At the DFT-PBEsol level, MgTa2O6 (P42/mnm) shows an electron effective mass m* of 1.42 mₑ.
At the optB88-vdW level, GeSc2S4 (I-4m2) shows an electron effective mass m* of 0.48 mₑ.
At the DFT-r2SCAN level, tetragonal K₂PbTa₂O₇ (I4/mmm, No. 139) shows an electron effective mass m* of 0.48 mₑ.
At the HSE06+D3(BJ) level, monoclinic RuO₄ (C2/c, No. 15) (ε_biax = -1% in the (100) plane) shows an electron effective mass m* of 2.16 mₑ.
According to GLLB-SC, triclinic BeZnSiGeAs₄ (P1, No. 1) has an electron effective mass m* of 0.34 mₑ.
According to DFT (LDA), trigonal Ca₃STe₂ (P3̄m1, No. 164) has an electron effective mass m* of 0.38 mₑ.
According to DFT-PBEsol, α-quartz SiO₂ ([0001]–[112̄0] shear strain: +1.5%) (remark: doubtful: the differences between the cells may be largely numerical noise or rounding) has an electron effective mass m* of 0.50 mₑ. Measurements on SiO2 (amorphous) find an electron mass of 0.5 m_e (film, tunnelling effective mass, thermally grown thin oxide, Fowler-Nordheim tunnelling).
At the DFT-PBEsol level, PbMn2F6 (P-31m) shows an electron effective mass m* of 0.63 mₑ.
According to MS0, Pb2SnZnS4 (Pm) (at 2 GPa) has an electron effective mass m* of 0.50 mₑ.
According to DFT-PBEsol, inverse spinel Mg2TiO4 (Imma) has an electron effective mass m* of 1.43 mₑ.
According to r2SCAN+D3(BJ), triclinic C₁₆H₁₁IO (P1, No. 1) (remark: doubtful) has an electron effective mass m* of 4.90 mₑ.
According to DFT-r2SCAN, Ag2CdSiS3Te (Cm) (+0.8% biaxial strain in the (001) plane) has an electron effective mass m* of 0.18 mₑ.
According to DFT-PBEsol, ZnGeO₃ ilmenite ([11̄00]–[0001] shear strain: +1.5%) has an electron effective mass m* of 0.23 mₑ.
At the BLYP level, Pb5TaSb3O15 (P3m1) shows an electron effective mass m* of 0.45 mₑ.
At the SG4 level, Sn3HfO8 (C222) shows an electron effective mass m* of 0.32 mₑ.
At the DFT-r2SCAN level, SnGe4Se3Te2 (I4mm) (+2% biaxial strain in the (110) plane, other dimensions held) shows an electron effective mass m* of 0.17 mₑ.